DFT results

At the GGA-PBEsol level, HfTiNbSn (P4mm) shows a near-Fermi-level density of states (DOS, window half-width ≈ 0.2 eV) of 0.697 states/eV per atom, a Fermi velocity averaged over the Fermi surface of 3.772 10⁵ m/s, a G$_{VRH}$ of 53.58 GPa, a VRH-averaged elastic modulus E of 141.1 GPa, a C$_{11}$ of 173.6 GPa and a C$_{12}$ of 115.0 GPa. At the GGA-PBEsol level, orthorhombic Au3 Ba2 Si1 (Pmm2, orthorhombic) shows an E$_{form}$ of -0.63 eV per atom. At the GGA-PBEsol level, trigonal BaSi$_{2}$ (under biaxial strain of +0.75% in the (0001) plane) shows a near-Fermi-level density of states (DOS, window half-width ≈ 0.2 eV) of 0.384 states/eV per atom, a Fermi velocity averaged over the Fermi surface of 5.850 10⁵ m/s, a ħω_p (directional average) of 4.101 eV, an intraband plasma energy for polarisation parallel to the basal plane of 4.421 eV, a ħω_p,c of 3.372 eV and a ρ × λ (directional average) of 20.26 10⁻¹⁶ Ω m². According to r²SCAN, tetragonal Al2 Nb2 Zr1 (P4/mbm, tetragonal) has an E$_{form}$ of -0.37 eV per atom. At the r²SCAN level, Mg3Hf5ZrIn3 (P-1) (remark: doubtful: the k-mesh, or the interpolation on it, may be too coarse) shows a nearest-neighbor distance averaged over all atoms of 3.078 Å, a lattice parameter along the a axis of 6.194 Å and a b-axis lattice constant of 6.246 Å. At the GGA-PBEsol level, TiSiC2 (P3m1) shows a hole eff. mass (directional harmonic avg.) of 0.335 mₑ. According to OFR2, Hf2Ge (I4/mcm) has a volume per atom of 18.8 Å^3/atom. At the MACE-MPA-0 (machine-learned potential) level, BaPb2MgO (P4/mmm) shows a G$_{VRH}$ of 20.01 GPa, a VRH-averaged elastic modulus E of 52.35 GPa, a C$_{11}$ of 66.34 GPa, a C$_{12}$ of 35.78 GPa, a C$_{13}$ of 25.95 GPa and a C$_{33}$ of 104.5 GPa.